Computed values

MgSnBi2 (R3m) / SevenNet-l3i5 (machine-learned potential) (remark: without LO-TO splitting) / highest-frequency Γ mode without LO–TO splitting 210 cm-1
Sn2Sb2Se5 (Cm) / PET-MAD-S 1.6 (machine-learned potential) (remark: without LO-TO splitting) / highest-frequency Γ mode without LO–TO splitting 177 cm-1
Al2SeS (P63mc) / PBE+D3(BJ) (remark: without LO-TO splitting) / highest-frequency Γ mode without LO–TO splitting 479 cm-1
TiVSi4 (F222) / PET-MAD-S 1.6 (machine-learned potential) (remark: without LO-TO splitting) / highest-frequency Γ mode without LO–TO splitting 461 cm-1
FeRu (P4/mmm) / GGA-PBEsol (remark: doubtful; without LO-TO splitting) / highest-frequency Γ mode without LO–TO splitting 170 cm-1
Ta5NbN6 (P-62m) / PET-MAD-S 1.6 (machine-learned potential) (remark: without LO-TO splitting) / highest-frequency Γ mode without LO–TO splitting 737 cm-1
Cd4ZnTe5 (R3m) / GGA-PBEsol (remark: without LO-TO splitting) / highest-frequency Γ mode without LO–TO splitting 183 cm-1
CuGaAl (F-43m) / PET-OMat-S (machine-learned potential) (remark: without LO-TO splitting) / highest-frequency Γ mode without LO–TO splitting 249 cm-1
Hg5Se2Te3 (Imm2) / Stillinger-Weber (force field) (remark: without LO-TO splitting) / highest-frequency Γ mode without LO–TO splitting 205 cm-1
HfTiH4 (R-3m) / GGA-PBE (remark: without LO-TO splitting) / highest-frequency Γ mode without LO–TO splitting 1361 cm-1
Ge3C (P3m1) / GGA-PBEsol (remark: without LO-TO splitting) / highest-frequency Γ mode without LO–TO splitting 634 cm-1
Zn3STe2 (I-4m2) / GGA-PBE (remark: without LO-TO splitting) / highest-frequency Γ mode without LO–TO splitting 256 cm-1
HfTa2Nb2C5 (Imm2) / PET-OMAD-S (machine-learned potential) (remark: without LO-TO splitting) / highest-frequency Γ mode without LO–TO splitting 653 cm-1
MoSeTe (Pmn21) / PET-MAD-S 1.6+D3(BJ) (machine-learned potential) (remark: without LO-TO splitting) / highest-frequency Γ mode without LO–TO splitting 305 cm-1
CoPt2Ni3 (C2/m) / PET-OMat-S (machine-learned potential) (remark: without LO-TO splitting) / highest-frequency Γ mode without LO–TO splitting 266 cm-1
ScAlO3 (R3c) / SevenNet-0 (machine-learned potential) (remark: without LO-TO splitting) / highest-frequency Γ mode without LO–TO splitting 693 cm-1